crystal, symmetry, case, functional, remark, result
surface reaction CH2CCHCH_ads → C2H2_ads + CH2C_ads over Ir(111), -, -, rev-vdW-DF2, -, "C–C separation in the transition state of the bond undergoing scission 1.94 Å; abs(ν_imag) at the TS, rigid slab 578 1/cm; total net Bader charge of the adsorbed species in the TS geometry -0.47 e; ZPE correction to the forward barrier -0.08 eV"
underdense amorphous InGaZnO4 of density 4.75 g/cm³, -, "O atom (bonded to 2 In and 2 Zn at 1.99 to 2.24 Å), undefected host, quenched structure no. 7", r2SCAN with semicore states, "such values missed their lab check; a learned potential made the glass; the sign means little, as η is near 1", ¹⁷O quadrupolar coupling constant C_Q -1.40 MHz
"slab model of the orthorhombic Pca21 HfO2 (101) surface (free-standing, 4 cation layers)", -, "polar direction c, 36 Å² surface cell with 1 H⁺ attached to the negative face and 1 OH⁻ to the positive face", LDA on r2SCAN+rVV10 geometries, not checked against measurements, "surface energy γ (mean of both faces, relative to the crystal and free H2O at 0 K) 1.38 J/m^2; total energy referenced to the bulk monoclinic (P21/c) crystal and isolated H2O molecules at T = 0 K 831.2 meV per cation; E(parent bulk) − E(monoclinic P21/c bulk) 48.6 meV per cation; formation energy per pair of surface charges from the clean film and H2O (negative when energetically favoured) -2.913 eV"
WSi2, I4/mmm, "free-standing 0.46 nm diameter [100] nanowire, 4 atoms per repeat, as W2Si2, 300 K, current along the wire", r2SCAN, "not checked against measurements; the relaxation wasn't fully converged; magnetic here, unlike the bulk, perhaps spuriously; functionals differ widely on its moments", ballistic conductance for a Fermi level shift of -0.2 eV 2.51 G₀; ballistic conductance for a Fermi level shift of -0.1 eV 2.02 G₀; ballistic conductance for a Fermi level shift of +0.1 eV 2.17 G₀; ballistic conductance for a Fermi level shift of +0.2 eV 2.38 G₀
amorphous InGaZnO_x (In/Ga/Zn molar ratio 1/1/4), -, "O atom (neighbours Zn at 1.88 Å (which has 4 O), In at 2.06 Å (3 O), In at 2.14 Å (5 O); 2.91 Å from the defect) at an O vacancy holding one H (charge 0; as H on metal; the missing O was bonded to 2 In and 2 Zn; nearest metals In at 1.9 Å, In at 2.2 Å, Zn at 2.3 Å, Zn at 2.5 Å and In at 3.5 Å)", LAK on r2SCAN geometries, a learned potential made the glass; it may ionize in a larger cell; this form is never the stable one in HSE06, s-projected atomic spin population (PAW sphere) 0.007 electrons; p-orbital spin population in the atom's PAW sphere 0.065 electrons
bare Ru(0001), -, "reaction Ru(cymene)(chd) → Ru(cymene)* + chd* (Ru(cymene)(chd) = (1,3-cyclohexadiene)(p-cymene)ruthenium) at a full inhibitor layer of bis(dimethylamino)dimethylsilane (bound by SiMe2(NMe2)2 → SiC6H17N2* + ½ H2; 1.9 per nm²), 1.57 nm² cell, gas at 10 Pa", transition-state theory on r2SCAN+rVV10, "not checked against measurements; from a constrained structure, not a true saddle; the inhibitors move aside, over an unknown barrier; the top may be a constrained point on the way into the layer; with estimated vibrations", "log₁₀ of the Arrhenius prefactor for the surface reaction starting from the adsorbed state, in s⁻¹, at 250 °C 12.3; lg(k/s⁻¹) for the reaction starting from the adsorbed state, 250 °C -27.7"
wurtzite GaN, P63mc, "P on Ga's site, charge +2, C3v symmetry, local vibrational mode: the 2nd highest of 5, mainly a stretch of N-P, degenerate", r2SCAN, -, fraction of the mode's kinetic energy on an N atom 1.70 Å from the defect's P (larger fraction of 2 such atoms) 0.58; mode kinetic energy fraction on the defect P 0.22; KE(N)/KE(mode) for N at 1.70 Å from defect P (lower ratio of 2 such atoms) 0.02; inclination to the c axis of the motion of the phosphorus atom in the defect 78 °
"AlMe2Cl adsorbed on fluorinated rutile SnO2(110), with 4.7 terminal F and 4.7 bridging F per nm²", -, "coverage 0.78 per nm², reacted: its Al on 2 F, rearranged, and in the adsorbate 1 Al-C bond opened and 1 C-C bond formed", r2SCAN+rVV10, "electrons probably enter the slab's conduction band, so it's sensitive to the cell and method", d_min(Al_ads-F_surf) 1.69 Å
K single atom on a free-standing 1H-MoSe2 monolayer with a single O-for-Se substitution in the top Se layer, -, -, r2SCAN+rVV10, not checked against measurements, "Eb(top→bottom) through the sheet, referenced to the landing site 7.65 eV; penetration barrier from below, relative to the landing site 7.06 eV"
an isolated pair of neutral H and Si atoms, -, "lowest electronic state found, spin-unrestricted", scalar-relativistic r2SCAN, -, ⟨S²⟩ value at R = 0.05 Å 3.75; ⟨S²⟩ value at R = 0.07 Å 3.75; ⟨S²⟩ value at R = 0.1 Å 3.75; ⟨S²⟩ value at R = 0.125 Å 3.75; ⟨S²⟩ value at R = 0.15 Å 3.75; ⟨S²⟩ value at R = 0.2 Å 3.75
dissociation of SiH2OCH(CH2N(CH3)2)(CH3)* into dmap* and SiH2* on the Ni(111) surface, -, dmap: 1-dimethylamino-2-propoxide, optB88-vdW//rev-vdW-DF2, not checked against measurements, "reaction energy relative to isolated adsorbed species, without coadsorbate interactions 0.12 eV"
gas-phase reaction InH2(NEtMe) → InH2(NHMe) + C2H4, -, -, CCSD(T)//PBE0-D3(BJ), not checked against measurements, reaction enthalpy ΔHr at T = 298 K 76.3 kJ/mol
splitting of a free ReI2 molecule into neutral ReI and I fragments, -, -, CCSD(T)//ωB97X-D3(BJ), not checked against measurements; a ground state's spin is unsure, "bond strength (BDE, 0 K) 3.28 eV"
gaseous Cu(NH2), -, name: amidocopper, ωB97M-V//ωB97X-D3(BJ), not checked against measurements, ionisation energy (vertical) 8.38 eV; adiabatic ionization potential 7.88 eV; EA_v 0.58 eV; EA (adiabatic) 0.62 eV; VDE (anion) 0.66 eV
amorphous In-Ga-Zn oxide (In:Ga:Zn = 2:1:2), -, "Ga atom (bonded to 4 O; to 5 O without the defect; 2.93 Å from the defect) at interstitial H (charge +1; as a hydroxyl; nearest metals In at 2.5 Å, Ga at 2.7 Å, In at 2.7 Å, In at 2.9 Å and Ga at 2.9 Å)", r2SCAN, such values missed their lab check; a learned potential made the glass, quadrupole interaction constant C_Q of the ⁷¹Ga nucleus -22.8 MHz; ηQ 0.61
gaseous Ta(SiH3)F4, -, name: tetrafluoro(silyl)tantalum, r2SCAN-D4//ωB97X-D3(BJ), not checked against measurements; an electronic state is unsure, EA_v 0.78 eV
"bare WC(0001), ending in W", -, "MoCl5 adsorbed, 0.88 nm² surface unit cell", r2SCAN+rVV10, "a lower, reacted state exists; the adsorbed molecule has a nearly broken bond", minimum interatomic distance between Cl of the adsorbed molecule and W of the substrate surface 2.47 Å; maximum Mo-Cl bond strain in the molecule on adsorption 27 %; adsorbate net charge from Bader analysis -1.83 e
Cu(111) (clean surface), -, "ordered monolayer of the sulfonic acid C4H10O3S (R-SO3H → RSO3* + ½ H2, R = butyl), 2-molecule cell, 5.21 molecules/nm²", rev-vdW-DF2, -, number of gauche defects in the tails 0 per cell; number of adsorbate–surface bonds averaged over the molecules 2.5 per molecule; average adsorbate–substrate bond length d(O–Cu) 2.09 Å
gas-phase electron-impact dissociative ionization e + PtF3 → PtF2⁺ + F + 2e, -, -, r2SCAN-D4//ωB97X-D3(BJ), not checked against measurements, thermochemical threshold Eth(0 K) 13.82 eV
"hydrogenated amorphous silicon carbonitride (a-SiCN:H, 21 at.% H, Si46N32C26H28 cell)", -, "reaction Si-H + H2O → Si-OH + H2 of one molecule with one Si-H bond, for a representative 1.49 Å bond between the Si under attack (bound to 1 H, 1 N, 2 C) and the leaving-group H (bound to 1 Si)", PBE0-D3(BJ) on r2SCAN+rVV10 geometries, the glass is a bond-switching model; this glass's gap and easiest reactions may be those of defects, "calculated zone-centre energy gap of the cell prior to the molecule's arrival 4.64 eV; calculated Γ-point electronic gap of the cell in the initial state (molecule in place, not yet reacted) 4.71 eV; calculated supercell bandgap at the Γ point in the transition state 4.54 eV; calculated Γ-point electronic gap of the cell in the reaction's final state 4.88 eV"
bare (111) face of platinum, -, "reaction Ru(tmm)(CO)3 → Ru(tmm)(CO)2* + CO* (Ru(tmm)(CO)3 = tricarbonyl(trimethylenemethane)ruthenium) at a full inhibitor layer of trimethoxy(propyl)silane (bound by Si(nPr)(OMe)3 → SiC6H15O3* + ½ H2; 1.8 per nm²), 1.67 nm² surface unit cell", r2SCAN+rVV10, "not checked against measurements; from a constrained structure, not a true saddle; the inhibitors move aside, over an unknown barrier; the top may be a constrained point on the way into the layer", "transition-state energy relative to the separated reactants -0.57 eV; ETS(inhibited) − ETS(uninhibited), each at its best site 3.12 eV"
methyl-functionalized amorphous SiO2 (model of SiOCH) with 2.8 Si-CH3/nm² and 1.4 OH/nm², -, "reaction C-H* + RuO4 → C-(RuO4·H)*, 1.45 nm² surface unit cell", rev-vdW-DF2//r2SCAN+rVV10, r2SCAN+rVV10 missed its lab check on barriers; one patch of a glass that a learned potential made; the slab may have a lower form, transition-state energy relative to the separated reactants 0.83 eV
the reaction H2* + Br* → HBr* + H* on N-terminated ε-TaN(10-11), -, -, harmonic transition-state theory on rev-vdW-DF2, "this method missed its lab check on barriers; the barrier may be too low, as DFT didn't follow the whole path; a reactant or product has no intact minimum", "common logarithm of the rate constant of the back reaction in s⁻¹ per site, at 300 °C and unit coverages 3.2"
4-layer stack of BN in Ab Ba Ac Ca stacking, -, "bottom-up stacking notation, uppercase anions", rev-vdW-DF2, not checked against measurements, distance between neighboring atomic planes at the interface of layers 1 and 2 from the bottom 3.284 Å; distance between neighboring atomic planes at the interface of layers 2 and 3 from the bottom 3.260 Å; distance between neighboring atomic planes at the interface of layers 3 and 4 from the bottom 3.289 Å